DFT results

According to r2SCAN meta-GGA, an O atom (bonded to 2 In and 2 Zn; 3.28 Å from the defect) at an O vacancy holding one H (charge +1; as H on metal; the missing O was bonded to 1 In and 3 Zn; nearest metals Zn at 1.9 Å, Zn at 2.0 Å, In at 2.0 Å, Zn at 2.8 Å and Zn at 3.3 Å) in amorphous InGaZnO4 (remark: not checked against measurements; a learned potential made the glass; includes a lasting rearrangement of the glass; without the cell's charged background, about 0.2 eV higher per unit of positive charge; with the core hole its sign may differ) has an initial-state O 1s core-level shift (CLS) from the mean O binding energy in the defect-free film of 0.22 eV and an initial-state oxygen 1s core-electron binding energy minus that of the same atom without the defect of 0.07 eV.